- Sr2PdAu3Bi4 (P-4m2, #115): r2SCAN+rVV10 ħω_p 3.47 eV, Fermi velocity vF (rms) 6.14 ×10⁵ m/s, ρ0λ product 27.6 ×10⁻¹⁶ Ω m², ωp,min 2.37 eV, largest intraband plasma frequency 3.90 eV, resistivity × MFP along the best axis 22.8 ×10⁻¹⁶ Ω m²
- CaCoPN (P4/nmm, #129): r2SCAN ħω_p 2.89 eV, Fermi velocity vF (rms) 4.26 ×10⁵ m/s, ρ0λ product 25.7 ×10⁻¹⁶ Ω m², ωp,min 2.46 eV, largest intraband plasma frequency 3.08 eV, resistivity × MFP along the best axis 22.2 ×10⁻¹⁶ Ω m²
- CaPtCuGa2 (P4/nmm, #129): r2SCAN ħω_p 5.18 eV, Fermi velocity vF (rms) 6.64 ×10⁵ m/s, ρ0λ product 13.2 ×10⁻¹⁶ Ω m², ωp,min 3.73 eV, largest intraband plasma frequency 5.77 eV, resistivity × MFP along the best axis 10.5 ×10⁻¹⁶ Ω m²
- Cs2AgSnCl6 (I4/mmm): r2SCAN+rVV10 ħω_p 2.33 eV, Fermi velocity vF (rms) 6.77 ×10⁵ m/s, ρ0λ product 61.9 ×10⁻¹⁶ Ω m², ωp,min 2.32 eV, largest intraband plasma frequency 2.34 eV, resistivity × MFP along the best axis 61.6 ×10⁻¹⁶ Ω m²
- Cm2Cu2I (P-6m2, #187): r2SCAN+rVV10 ħω_p 2.43 eV, Fermi velocity vF (rms) 3.58 ×10⁵ m/s, ρ0λ product 32.1 ×10⁻¹⁶ Ω m², ωp,min 0.50 eV, largest intraband plasma frequency 2.96 eV, resistivity × MFP along the best axis 21.9 ×10⁻¹⁶ Ω m²
- V2Rh9Zn (P4/mmm): r2SCAN ħω_p 4.88 eV, Fermi velocity vF (rms) 4.11 ×10⁵ m/s, ρ0λ product 9.38 ×10⁻¹⁶ Ω m², ωp,min 4.11 eV, largest intraband plasma frequency 5.22 eV, resistivity × MFP along the best axis 8.06 ×10⁻¹⁶ Ω m²
- Zr6Bi2P (P-62m, #189): r2SCAN ħω_p 2.28 eV, Fermi velocity vF (rms) 2.54 ×10⁵ m/s, ρ0λ product 25.9 ×10⁻¹⁶ Ω m², ωp,min 2.00 eV, largest intraband plasma frequency 2.75 eV, resistivity × MFP along the best axis 16.9 ×10⁻¹⁶ Ω m²
- Al2B24C (Pnn2, #34): r2SCAN ħω_p 1.87 eV, Fermi velocity vF (rms) 2.52 ×10⁵ m/s, ρ0λ product 39.6 ×10⁻¹⁶ Ω m², ωp,min 1.59 eV, largest intraband plasma frequency 2.09 eV, resistivity × MFP along the best axis 32.3 ×10⁻¹⁶ Ω m²
- SrAu2ZnAl (I-4m2, #119): r2SCAN ħω_p 5.79 eV, Fermi velocity vF (rms) 7.59 ×10⁵ m/s, ρ0λ product 12.1 ×10⁻¹⁶ Ω m², ωp,min 4.14 eV, largest intraband plasma frequency 6.46 eV, resistivity × MFP along the best axis 9.50 ×10⁻¹⁶ Ω m²
- Ba3Al2Si3 (Cmcm): r2SCAN ħω_p 1.41 eV, Fermi velocity vF (rms) 3.30 ×10⁵ m/s, ρ0λ product 85.7 ×10⁻¹⁶ Ω m², ωp,min 0.92 eV, largest intraband plasma frequency 2.00 eV, resistivity × MFP along the best axis 44.6 ×10⁻¹⁶ Ω m²
- CeCoSnH2 (P63/mmc, #194): r2SCAN ħω_p 2.18 eV, Fermi velocity vF (rms) 1.89 ×10⁵ m/s, ρ0λ product 21.5 ×10⁻¹⁶ Ω m², ωp,min 2.10 eV, largest intraband plasma frequency 2.35 eV, resistivity × MFP along the best axis 17.9 ×10⁻¹⁶ Ω m²
- Sc3Ni2PdSn3 (P-62m, #189): r2SCAN ħω_p 2.86 eV, Fermi velocity vF (rms) 4.21 ×10⁵ m/s, ρ0λ product 27.4 ×10⁻¹⁶ Ω m², ωp,min 0.93 eV, largest intraband plasma frequency 4.78 eV, resistivity × MFP along the best axis 10.3 ×10⁻¹⁶ Ω m²
- Mg2IrAl3 (R-3m, #166): r2SCAN ħω_p 4.64 eV, Fermi velocity vF (rms) 6.73 ×10⁵ m/s, ρ0λ product 16.8 ×10⁻¹⁶ Ω m², ωp,min 4.51 eV, largest intraband plasma frequency 4.90 eV, resistivity × MFP along the best axis 15.4 ×10⁻¹⁶ Ω m²
- CaPdP (I41md, #109): r2SCAN ħω_p 4.16 eV, Fermi velocity vF (rms) 6.28 ×10⁵ m/s, ρ0λ product 18.2 ×10⁻¹⁶ Ω m², ωp,min 3.82 eV, largest intraband plasma frequency 4.32 eV, resistivity × MFP along the best axis 16.3 ×10⁻¹⁶ Ω m²
- Nb2CrCo3 (R-3m, #166): r2SCAN ħω_p 1.80 eV, Fermi velocity vF (rms) 1.37 ×10⁵ m/s, ρ0λ product 22.7 ×10⁻¹⁶ Ω m², ωp,min 1.74 eV, largest intraband plasma frequency 1.84 eV, resistivity × MFP along the best axis 21.6 ×10⁻¹⁶ Ω m²
- LaMg2 (P6/mmm): r2SCAN ħω_p 3.74 eV, Fermi velocity vF (rms) 4.36 ×10⁵ m/s, ρ0λ product 16.2 ×10⁻¹⁶ Ω m², ωp,min 2.94 eV, largest intraband plasma frequency 4.97 eV, resistivity × MFP along the best axis 9.78 ×10⁻¹⁶ Ω m²
- Ca2Ga3 (Fdd2, #43): r2SCAN ħω_p 3.20 eV, Fermi velocity vF (rms) 4.95 ×10⁵ m/s, ρ0λ product 25.8 ×10⁻¹⁶ Ω m², ωp,min 2.80 eV, largest intraband plasma frequency 3.81 eV, resistivity × MFP along the best axis 20.5 ×10⁻¹⁶ Ω m²
- 1T-silicon ditelluride: r2SCAN+rVV10 ħω_p 3.43 eV, Fermi velocity vF (rms) 4.89 ×10⁵ m/s, ρ0λ product 23.3 ×10⁻¹⁶ Ω m², ωp,min 1.66 eV, largest intraband plasma frequency 4.04 eV, resistivity × MFP along the best axis 17.0 ×10⁻¹⁶ Ω m²
- Zr3GeO (Cmcm, #63): r2SCAN ħω_p 2.98 eV, Fermi velocity vF (rms) 4.06 ×10⁵ m/s, ρ0λ product 25.0 ×10⁻¹⁶ Ω m², ωp,min 2.02 eV, largest intraband plasma frequency 3.57 eV, resistivity × MFP along the best axis 19.0 ×10⁻¹⁶ Ω m²
- Y2Pd2Al (C2/c, #15): r2SCAN ħω_p 3.05 eV, Fermi velocity vF (rms) 3.56 ×10⁵ m/s, ρ0λ product 20.2 ×10⁻¹⁶ Ω m², ωp,min 2.42 eV, largest intraband plasma frequency 3.64 eV, resistivity × MFP along the best axis 15.0 ×10⁻¹⁶ Ω m²
- CoMn2S4 (Fd-3m, #227): r2SCAN ħω_p 2.14 eV, Fermi velocity vF (rms) 3.12 ×10⁵ m/s, ρ0λ product 35.9 ×10⁻¹⁶ Ω m², spin polarization P of the electric current 100 %
- SrRhBN (P4/nmm, #129): r2SCAN ħω_p 4.43 eV, Fermi velocity vF (rms) 6.53 ×10⁵ m/s, ρ0λ product 17.8 ×10⁻¹⁶ Ω m², ωp,min 0.58 eV, largest intraband plasma frequency 5.41 eV, resistivity × MFP along the best axis 12.0 ×10⁻¹⁶ Ω m²
- LaPtSn3 (P21/m): r2SCAN ħω_p 3.69 eV, Fermi velocity vF (rms) 6.26 ×10⁵ m/s, ρ0λ product 24.6 ×10⁻¹⁶ Ω m², ωp,min 2.50 eV, largest intraband plasma frequency 4.44 eV, resistivity × MFP along the best axis 17.3 ×10⁻¹⁶ Ω m²
- Sc6C2O (C2/m): r2SCAN ħω_p 2.63 eV, Fermi velocity vF (rms) 2.88 ×10⁵ m/s, ρ0λ product 21.2 ×10⁻¹⁶ Ω m², ωp,min 1.34 eV, largest intraband plasma frequency 3.39 eV, resistivity × MFP along the best axis 12.7 ×10⁻¹⁶ Ω m²